Within HSE06, SrRuP (P4/nmm, tetragonal) (-2.4% equibiaxial strain in (001)) is found to have a density of states within about 0.2 eV of the Fermi energy of 0.425 states/eV per atom, a strain energy per atom of 17.35 meV per atom and a ⟨σ<sub>∥</sub>⟩ (tension positive) of -4.692 GPa. WZrSi<sub>2</sub> (P2<sub>1</sub>/m, monoclinic) was studied in r2SCAN+SOC, where its density of states within about 0.2 eV of the Fermi energy equals 0.352 states/eV per atom.